Computed values

La$_{2}$O$_{6}$RuV (P4/mmm) (P = 2.5 GPa) was studied in GGA-PBE, where its lattice constant a equals 3.978 Å, its lattice constant c equals 7.660 Å, its density equals 7.204 g/cm³, its mean distance to the nearest neighbour equals 2.098 Å, its shortest distance from La to its first shell of neighbours equals 2.734 Å and its longest distance from La to its first shell of neighbours equals 2.814 Å.